When orthorhombic Al4V4Nb3Ta (space group Pmm2) is calculated with LDA (remark: doubtful: it includes the strain energy of another functional's geometry), the energy relative to the composition-weighted average of TaVAl and NbVAl in their Imma forms is 1.500 meV atom⁻¹.
When orthorhombic Al4V4NbTa3 (space group Pmm2) is calculated with LDA (remark: doubtful: it includes the strain energy of another functional's geometry), the energy relative to the composition-weighted average of TaVAl and NbVAl in their Imma forms is 1.424 meV atom⁻¹.